Computed values

DFT (r2SCAN) gives N on the Si site in orthorhombic nickel monosilicide in Pnma (remark: not checked against measurements) a trace of the relaxation volume tensor of -3.8 Å3, a dE_f/dε for biaxial strain in the (001) plane, tension positive of 105 meV/% and a dE_f/dε (uniaxial stress ∥ [100], tensile ε > 0) of 14 meV/%.
hybrid DFT (HSE06) gives Cl on the O site complexed with F on the O site in monoclinic zirconium dioxide (charge-state-specific ground-state geometry) (remark: not checked against measurements) an Ω_rel at q = 0 of 6.2 Å3, a strain derivative of the formation energy in charge state 0 under tensile biaxial strain in the (001) plane of -241 meV/% and a slope of defect formation energy vs. axial tensile strain, uniaxial stress in the [100] direction, q = 0 of -16 meV/%.
DFT (PBEsol) gives vanadium on a lattice site in face-centered cubic elemental silver (remark: this method missed its lab check) a trace of the relaxation volume tensor of -0.8 Å3, a dE_f/dε for biaxial strain in the (111) plane, tension positive of 7 meV/% and a dE_f/dε (uniaxial stress ∥ [100], tensile ε > 0) of 1 meV/%.
DD-r2SCAN predicts that Au on the Si site in 4H-silicon carbide (charge-state-specific ground-state geometry) (remark: not checked against measurements) has a V_rel (q = -1, E_F = VBM) of 9.5 Å3, a relaxation volume in charge state -1 with the Fermi level at the conduction band minimum of 9.1 Å3, a sensitivity of the defect formation energy to biaxial tensile strain in the (001) plane, charge state -1, electron chemical potential at the VBM of -144 meV/% and a strain sensitivity of the charged-state formation energy at the VBM, q = -1, uniaxial tensile stress along [100], signed per unit tensile strain of -58 meV/%.